First-principles data

In the lab, HgAl2S4 (I-4) shows a density of 4.11 g/cm³ (tetragonal, chalcopyrite type, X-ray density). r2SCAN gives HgAl2S4 (space group I-4) a ρ of 3.99 g/cm^3, a decomposition energy ΔEd (compound minus competing phases) of -31 meV/atom and a crystal binding energy relative to isolated atoms of 3.77 eV atom⁻¹.
r2SCAN+U predicts that Sr4Mn3O10 (space group Cmce) has a theoretical minimum direct band gap of 2.60 eV.
Boltzmann equation in r2SCAN+U gives Ca2CrNbO6 (space group P21/c) a relative contribution of phonon coherences to the lattice thermal conductivity at 600 K (BTE, r2SCAN+U) of 22.34 % and a mean relative phonon linewidth at 600 K (BTE, r2SCAN+U) of 3.99 %.
the Boltzmann equation for a metal (r2SCAN, scaled by Ziman's formula, with PBEsol's spin-orbit correction) predicts that Hf4TiC5 (space group R-3m) (spin-orbit: if heavy) has a Ziman resistivity ρe-ph at T = 77 K (r²SCAN plus SOC correction, if any) of 1.08 μΩ·cm.